First-principles data

| Crystal | Symmetry | System | Theory | Remark | ²⁹Si isotropic hyperfine coupling constant [MHz] | ²⁹Si anisotropic hyperfine parameter b (with A∥ = a + 2b) [MHz] |
|---|---|---|---|---|---|---|
| ZrSiO4 | I4_1/amd, No. 141 | V_O–V_O, charge -1, spin 1/2, about C2 symmetry, nucleus: Si with 3 O at 1.68 to 1.69 Å, 3.32 Å from the atom with the most spin, mean of 2 alike | r2SCAN on HSE06 geometries | this charge is never the stable one; the isotropic part lacks core polarization | 39.9 | 1.64 |
| beta-Si3N4 | P6_3/m, No. 176 | Hf_Si–C_Si, charge -3, spin 1/2, about C1 symmetry, nucleus: Si with 4 N at 1.70 to 1.74 Å, 2.6 Å from the atom with the most spin | DD-PBE0 on HSE06 geometries | the isotropic part lacks core polarization | -92.4 | -3.89 |
| Si2N2O | Cmc2_1, No. 36 | Mn_Si center, charge -1, spin 2, about C1 symmetry, nucleus: Si with 1 O at 1.64 Å and 3 N at 1.68 to 1.74 Å, 3.16 Å from the atom with the most spin | DFT-HSE06 | the isotropic part lacks core polarization | -4.28 | -0.59 |
| low quartz (SiO2) | - | Cd_Si center, charge -1, spin 1/2, about C1 symmetry, nucleus: Si with 4 O at 1.60 to 1.66 Å, 1.66 Å from the atom with the most spin | DD-PBE0 on HSE06 geometries | the isotropic part lacks core polarization | 41.1 | -0.89 |
| hafnon (HfSiO4) | - | Sb_Hf center, charge -2, spin 1/2, about D2d symmetry, nucleus: Si with 4 O at 1.61 to 1.65 Å, 3.03 Å from the atom with the most spin, mean of 2 alike | PBEsol on HSE06 geometries | this charge is never the stable one; the isotropic part lacks core polarization | -5.21 | -0.51 |
| zinc-blende SiGe | F-43m, No. 216 | Se_Si center, an ordered alloy, charge +1, spin 1/2, about Td symmetry, nucleus: Si with 4 Ge at 2.40 Å, 5.92 Å from the atom with the most spin, mean of 12 alike | DD-PBE0 on HSE06 geometries | the isotropic part lacks core polarization | -13.3 | -0.64 |
| zinc-blende SiC | - | Mn_Si center, 3C polytype, charge +1, spin 1, about Td symmetry, nucleus: Si with 4 C at 1.88 to 1.89 Å, 5.35 Å from the atom with the most spin, mean of 12 alike | r2SCAN on HSE06 geometries | may be spin-contaminated; the isotropic part lacks core polarization | -0.37 | -0.12 |
| diamond cubic Si | - | Te_Si–Sb_Si, charge 0, spin 1/2, about C3v symmetry, nucleus: Si with 4 Si at 2.35 to 2.36 Å, 5.72 Å from the atom with the most spin, mean of 6 alike | r2SCAN on HSE06 geometries | the cell is far too small for this state; the isotropic part lacks core polarization | -20.6 | -0.35 |